Crystal, Space group, System, Functional, Magnetic moment [μB per atom], expt.
Gd2O3, P-4m2, -, GGA-PBEsol, 2.80, -
VAu4, C2/m, -2.4% biaxial strain in the (001) plane, HSE06, 0.00, "unstrained VAu4 (I4/m): saturation moment per atom = 0.2 μB (0 K, approximate value, ordered alloy)"
LiCrSe2, R-3m, -, LDA, 0.75, -
Ag2NiSnS4, I-4, -, HSE06, 0.00, -